Calculated properties

| formula | symmetry | system | functional | remark | result |
|---|---|---|---|---|---|
| SnSe, doped with 10^17.5 cm⁻³ Na, grown at 520 °C with anion share 1 | - | - | HSE (33% exact exchange) defect energies in mass action | in holes, at the solubility limit | log10 of the doping limit per cm³ 19.68 |
| TlSn2O2Br | Cmcm | - | HSE06+D3 | - | magnetic moment 0.0 μB/atom |
| ScInTe2 (scandium indium telluride) | P-3m1 | (0001) facet | r2SCAN+rVV10 | - | surface energy 0.2 J/m2 |
| Ti4Ni2P5 (titanium nickel phosphide) | R-3m | - | r²SCAN | - | density 4.81 g/cm³; energy above competing phases 6 meV/atom; cohesive energy 5.20 eV/atom; states at Fermi level 0.30 per eV per atom |